Calculated properties

hcp Ru Σ7 (0001) twist grain boundary containing C, 1 solute atom per 1.33 nm²; RPBE (remark: only its sign in r2SCAN was checked against measurements); solute-induced change in the work of separation per solute atom in the Rice-Wang model, lowest-energy site on either fracture surface (negative = embrittling) -0.32 eV
near-interface regular oxygen atom, a-SiO₂ on a-InGaZnO₄, model no. 2, 2.1 Å into the amorphous InGaZnO4 from interface 2, total charge +1, reaction: O-H → H on another O, sought towards the channel's middle; HSE06 (remark: one path at one site in one model; an end point may not be fully relaxed; not checked against measurements); barrier height for the reverse reaction 1.70 eV
clean Cu(110) surface, reaction Hf(NMe2)4 → C8H23HfN4* + H* (by C-H scission; Hf(NMe2)4 = tetrakis(dimethylamido)hafnium) at a full inhibitor layer of butanethiol (bound by BuSH → C4H9S* + ½ H2; 5.6 per nm²), less one molecule per cell,, 1.08 nm² supercell; rev-vdW-DF2//r2SCAN+rVV10 (remark: not checked against measurements; a product has no bond to the surface, and might desorb; the inhibitors move aside, over an unknown barrier); energy of the adsorbed products relative to the separated reactants 1.16 eV
cubic gallium(III) arsenide [F-43m, #216], S on As's site at the As core of the 30° Shockley partial, Burgers vector 1/6⟨112⟩, line along ⟨110⟩, glide plane (111), core structure: glide set, with its core atoms paired along the line, one defect per 16.0 Å of line; r2SCAN; shortest interatomic distance to S at the core in charge state -1 2.33 angstrom; q_Löwdin(S) at the dislocation core, defect charge q = -1 -0.21 e; distance from the dislocation core center to the most stable site, q = -1 1.0 angstrom; excess Voronoi volume, in the undecorated dislocation core, of the lowest-energy site for defect charge -1 5.3 %
h-BN-like Al₀.₆₇Sc₀.₃₃N with 8.33% Ga substitution on the cation sublattice, layers constrained to be planar, unstressed, disorder represented by a single Al₂₈Sc₁₆Ga₄N₄₈ quasirandom cell; HSE06 on r2SCAN+rVV10 geometries (remark: not checked against measurements); relative energy with respect to the wurtzite phase 94.3 meV per formula unit
tetragonal CaIn [I4/mmm, #139], r2SCAN-optimized geometry; r2SCAN; mean Fermi velocity vF 6.96 ×10⁵ m/s
an isolated pair of neutral La atoms, lowest electronic state found, spin-unrestricted; scalar-relativistic MP2 (remark: less sure, as one determinant describes the pair poorly; unlike r2SCAN's); twice the total spin projection (2S_z) at 1.3 Å 0.00
P-doped amorphous SiO2 (PSG) with eight Si atoms for every P atom (simulation cell Si₃₂P₄O₇₄), one He atom, transition state at the bottleneck of one cell, in a ring of 5 Si, 1 P and 6 O atoms, centered 2.12 Å from the nearest atom of the unperturbed glass, shortest contact He–O 2.33 Å; r2SCAN+rVV10 (remark: the glass is a bond-switching model); He Bader charge -0.02 e; max. atomic displ. (host atoms) 0.27 angstrom; strain energy stored in the glass 0.06 eV
gas-phase dissociative ionization e⁻ + RhCp(CNMe) → RhCp + CNMe⁺ + 2 e⁻, CNMe: methyl isocyanide; ωB97M-V//ωB97X-D3(BJ) (remark: not checked against measurements; a ground state's spin is unsure); thermochemical threshold at 0 K 13.11 eV
unsupported (011) nanosheet comprising 8 cationic layers of orthorhombic Pca21-Hf₀.₅Zr₀.₅O₂, P ∥ c, alt. Hf/Zr planes, F⁻ ads. on (+) face, O swapped for F on (−) face, 1 each per 37 Å²; r2SCAN+rVV10 (remark: not checked against measurements); average bond length in cation layer 1 from the positive polar surface 2.075 angstrom; average bond length in cation layer 2 from the positive polar surface 2.134 angstrom; average bond length in cation layer 3 from the positive polar surface 2.143 angstrom; average bond length in cation layer 4 from the positive polar surface 2.140 angstrom; average bond length in cation layer 5 from the positive polar surface 2.138 angstrom; average bond length in cation layer 6 from the positive polar surface 2.137 angstrom
Sr₂TiO₄ member of the Ruddlesden-Popper homologous series, epitaxial (001) film, +1% in-plane biaxial strain, I4/mmm symmetry; PBEsol (remark: not checked against measurements); lowest optical phonon frequency ω(Γ) for the 28-atom cell with no LO-TO correction 57 cm-1; highest optic-mode wavenumber at the Brillouin-zone centre (cell of 28 atoms, LO–TO splitting omitted) 784 cm-1
4H-silicon carbide, vacancy–B complex (V_{C}–B_{Si}), C at the h site, Si at the k site, total moment 0 μB for q = +1 and 1 μB for q = 0, metastable geometry for q = +1; r2SCAN (remark: such energies were too low in their lab check); vertical emission energy for radiative electron capture at charge state +1 0.50 eV; vertical optical ionization energy, electron to the conduction band, initial charge state 0 1.40 eV; photon energy of vertical emission on hole capture at charge 0, if radiative 1.21 eV; vertical excitation energy from the VBM to the defect level, initial charge state +1 2.10 eV